DFT results

r²SCAN run on Fe6Co in R-3m finished: G-modulus = 67 GPa, tensile modulus = 180 GPa